DFT results

LuB2C2 in P4/mbm; r2SCAN, harmonic; lowest optical phonon at Γ (negative if imaginary) by r2SCAN 106 cm⁻¹; highest phonon at Γ without the LO shift by r2SCAN 1373 cm⁻¹; lowest phonon among the waves that double the cell (negative if imaginary) by r2SCAN 85 cm⁻¹; most imaginary phonon (negative, or 0 if there is none) by r2SCAN 0 cm⁻¹; top of the phonon spectrum by r2SCAN 1377 cm⁻¹; mean phonon frequency by r2SCAN 585 cm⁻¹
AlAs2O6 in P6_3; r2SCAN, harmonic; lowest optical phonon at Γ (negative if imaginary) by r2SCAN 59 cm⁻¹; highest phonon at Γ without the LO shift by r2SCAN 1015 cm⁻¹; lowest phonon among the waves that double the cell (negative if imaginary) by r2SCAN 54 cm⁻¹; most imaginary phonon (negative, or 0 if there is none) by r2SCAN 0 cm⁻¹; top of the phonon spectrum by r2SCAN 1034 cm⁻¹; mean phonon frequency by r2SCAN 441 cm⁻¹
Ru2Cr2La3SrO12 in P1; r2SCAN, harmonic; lowest optical phonon at Γ (negative if imaginary) by r2SCAN 74 cm⁻¹; highest phonon at Γ without the LO shift by r2SCAN 688 cm⁻¹; lowest phonon among the waves that double the cell (negative if imaginary) by r2SCAN -55 cm⁻¹; most imaginary phonon (negative, or 0 if there is none) by r2SCAN -55 cm⁻¹; top of the phonon spectrum by r2SCAN 689 cm⁻¹
Ca7Ge2S6 in R-3m; r2SCAN+rVV10, harmonic; lowest optical phonon at Γ (negative if imaginary) by r2SCAN 47 cm⁻¹; highest phonon at Γ without the LO shift by r2SCAN 350 cm⁻¹; lowest phonon among the waves that double the cell (negative if imaginary) by r2SCAN 24 cm⁻¹; most imaginary phonon (negative, or 0 if there is none) by r2SCAN 0 cm⁻¹; top of the phonon spectrum by r2SCAN 358 cm⁻¹; mean phonon frequency by r2SCAN 197 cm⁻¹
Ba4Sb2Te in I-42d; r2SCAN+rVV10, harmonic; lowest optical phonon at Γ (negative if imaginary) by r2SCAN 48 cm⁻¹; highest phonon at Γ without the LO shift by r2SCAN 116 cm⁻¹; lowest phonon among the waves that double the cell (negative if imaginary) by r2SCAN 34 cm⁻¹; most imaginary phonon (negative, or 0 if there is none) by r2SCAN 0 cm⁻¹; top of the phonon spectrum by r2SCAN 143 cm⁻¹; mean phonon frequency by r2SCAN 80 cm⁻¹
TaLi3O4 in I-43m; r2SCAN, harmonic; lowest optical phonon at Γ (negative if imaginary) by r2SCAN 101 cm⁻¹; highest phonon at Γ without the LO shift by r2SCAN 836 cm⁻¹; lowest phonon among the waves that double the cell (negative if imaginary) by r2SCAN 69 cm⁻¹; most imaginary phonon (negative, or 0 if there is none) by r2SCAN 0 cm⁻¹; top of the phonon spectrum by r2SCAN 845 cm⁻¹; mean phonon frequency by r2SCAN 381 cm⁻¹
NaK2SbO4 in P2/c; r2SCAN, harmonic; lowest optical phonon at Γ (negative if imaginary) by r2SCAN 48 cm⁻¹; highest phonon at Γ without the LO shift by r2SCAN 652 cm⁻¹; lowest phonon among the waves that double the cell (negative if imaginary) by r2SCAN 41 cm⁻¹; most imaginary phonon (negative, or 0 if there is none) by r2SCAN 0 cm⁻¹; top of the phonon spectrum by r2SCAN 668 cm⁻¹; mean phonon frequency by r2SCAN 295 cm⁻¹
Pb26TeSe27 in I4/mmm; r2SCAN, harmonic; lowest optical phonon at Γ (negative if imaginary) by r2SCAN -42 cm⁻¹; highest phonon at Γ without the LO shift by r2SCAN 159 cm⁻¹; most imaginary phonon (negative, or 0 if there is none) by r2SCAN -42 cm⁻¹; top of the phonon spectrum by r2SCAN 161 cm⁻¹
SiP2O7 in P6_3/m; r2SCAN, harmonic; lowest optical phonon at Γ (negative if imaginary) by r2SCAN 96 cm⁻¹; highest phonon at Γ without the LO shift by r2SCAN 1291 cm⁻¹; lowest phonon among the waves that double the cell (negative if imaginary) by r2SCAN 47 cm⁻¹; most imaginary phonon (negative, or 0 if there is none) by r2SCAN -37 cm⁻¹; top of the phonon spectrum by r2SCAN 1296 cm⁻¹; vs measured: SiP2O7 (cubic, Pa-3): highest zone-centre phonon = 1234 cm⁻¹ (polycrystal, Ag mode, Raman spectroscopy)
AlCu5NiKAs2 in R3m; r2SCAN, harmonic; lowest optical phonon at Γ (negative if imaginary) by r2SCAN 55 cm⁻¹; highest phonon at Γ without the LO shift by r2SCAN 312 cm⁻¹; lowest phonon among the waves that double the cell (negative if imaginary) by r2SCAN -13 cm⁻¹; most imaginary phonon (negative, or 0 if there is none) by r2SCAN -13 cm⁻¹; top of the phonon spectrum by r2SCAN 319 cm⁻¹
GaBF4 in Pnma; r2SCAN, harmonic; lowest optical phonon at Γ (negative if imaginary) by r2SCAN 30 cm⁻¹; highest phonon at Γ without the LO shift by r2SCAN 1147 cm⁻¹; lowest phonon among the waves that double the cell (negative if imaginary) by r2SCAN 23 cm⁻¹; most imaginary phonon (negative, or 0 if there is none) by r2SCAN 0 cm⁻¹; top of the phonon spectrum by r2SCAN 1153 cm⁻¹; mean phonon frequency by r2SCAN 377 cm⁻¹
BiBeSrH in R-3m; r2SCAN, harmonic; lowest optical phonon at Γ (negative if imaginary) by r2SCAN 56 cm⁻¹; highest phonon at Γ without the LO shift by r2SCAN 1694 cm⁻¹; lowest phonon among the waves that double the cell (negative if imaginary) by r2SCAN 34 cm⁻¹; most imaginary phonon (negative, or 0 if there is none) by r2SCAN 0 cm⁻¹; top of the phonon spectrum by r2SCAN 1705 cm⁻¹; mean phonon frequency by r2SCAN 420 cm⁻¹
LuCuSe2 in P3m1; r2SCAN, harmonic; lowest optical phonon at Γ (negative if imaginary) by r2SCAN 74 cm⁻¹; highest phonon at Γ without the LO shift by r2SCAN 215 cm⁻¹; lowest phonon among the waves that double the cell (negative if imaginary) by r2SCAN 30 cm⁻¹; most imaginary phonon (negative, or 0 if there is none) by r2SCAN 0 cm⁻¹; top of the phonon spectrum by r2SCAN 230 cm⁻¹; mean phonon frequency by r2SCAN 130 cm⁻¹
Nb4AlLaSr3SiO14 in P2_1; r2SCAN, harmonic; lowest optical phonon at Γ (negative if imaginary) by r2SCAN 30 cm⁻¹; highest phonon at Γ without the LO shift by r2SCAN 1021 cm⁻¹; lowest phonon among the waves that double the cell (negative if imaginary) by r2SCAN 19 cm⁻¹; most imaginary phonon (negative, or 0 if there is none) by r2SCAN 0 cm⁻¹; top of the phonon spectrum by r2SCAN 1042 cm⁻¹; mean phonon frequency by r2SCAN 380 cm⁻¹
SnSc16Si15O56 in R-3m; r2SCAN, harmonic; lowest optical phonon at Γ (negative if imaginary) by r2SCAN -82 cm⁻¹; highest phonon at Γ without the LO shift by r2SCAN 947 cm⁻¹; lowest phonon among the waves that double the cell (negative if imaginary) by r2SCAN -88 cm⁻¹; most imaginary phonon (negative, or 0 if there is none) by r2SCAN -88 cm⁻¹; top of the phonon spectrum by r2SCAN 959 cm⁻¹
TiHfCa2O6 in P2_1/c; r2SCAN, harmonic; lowest optical phonon at Γ (negative if imaginary) by r2SCAN 95 cm⁻¹; highest phonon at Γ without the LO shift by r2SCAN 802 cm⁻¹; lowest phonon among the waves that double the cell (negative if imaginary) by r2SCAN 74 cm⁻¹; most imaginary phonon (negative, or 0 if there is none) by r2SCAN 0 cm⁻¹; top of the phonon spectrum by r2SCAN 802 cm⁻¹; mean phonon frequency by r2SCAN 335 cm⁻¹